DFT results

1. PbICl3 [#12]: r2SCAN+rVV10 total (electronic + ionic) dielectric constant 17.7
2. LaPdAl3 [I4mm], element: Pd: r2SCAN mean screening shift of the Pd 3d5/2 core level 0.79 eV
3. Mg5Hg3Sb [#193]: r2SCAN net magnetization 0.00 μ_B/atom
4. gallium antimonate [#113]: r2SCAN ρ 6.57 g/cm³, energy relative to competing phases -102 meV/atom, E_coh 4.59 eV atom⁻¹ [experiment: GaSbO4 (tetragonal, P42/mnm): density = 6.54 g/cm³ (powder, experimental density)]